DFT results

DFT-PBEsol predicts that Hf₂MoN₃ (I4/mmm, tetragonal) has a volume of 11 A^3/atom.

AM05 predicts that PtNiSi₂ (Pmn2₁, orthorhombic) ((100) plane strained biaxially by +1.6%) has a computed energy band gap of 0.0 eV.

PBE+D3(BJ) gives CdTe₅ (Pmna, orthorhombic) a N(E) within ~0.4 eV of E_F of 0.512 states/eV per atom.

DFT-PBE predicts that Ga₅AlAs₆ (C222, orthorhombic) ((001) plane strained biaxially by +1%) has a lattice parameter a of 5.821 Å, a cell length b of 17.46 Å, a c-axis lattice parameter of 5.712 Å, a crystallographic density D_x of 4.721 g/cm³, an average nearest-neighbor distance ⟨d_NN⟩ of 2.501 Å and a shortest bond length from Al to its first coordination sphere of 2.493 Å.

DFT-PBEsol gives FePb2TaO6 (Fm-3m) (+1% biaxial strain in the (111) plane) a lattice parameter a of 8.009 Å, a crystallographic density D_x of 9.663 g/cm³, an average nearest-neighbor distance ⟨d_NN⟩ of 2.156 Å, a shortest bond length from Pb to its first coordination sphere of 2.812 Å, a longest Pb bond length in the first coordination shell of 2.849 Å and an ε_⊥ (normal to the (111) plane) of -0.831 %.

r2SCAN+rVV10 predicts that In₃GaAs₄ (Pmm2, orthorhombic) has a bulk modulus K of 63 GPa.

DFT-PBE gives PbCd₂S₃ (Cc, monoclinic) (P1 atomic arrangement) a volume of 29 A^3/atom.

optB88-vdW gives Cu2CoSiS4 (I-42m) (+0.8% biaxial strain in the (001) plane) a total magnetic moment per atom of 0.0 μB/atom.